Calculated properties

Formula & Case & Functional & Remark & Quadrupole coupling C_Q of ⁷¹Ga [MHz] \\
\hline
low-density non-crystalline InGaZnO4 (mass density 4.75 g/cm³) & Ga atom (bonded to 4 O at 1.81 to 1.86 Å), no defects, quench #5 & LAK on r2SCAN geometries & such values missed their lab check; a learned potential made the glass & 14.6 \\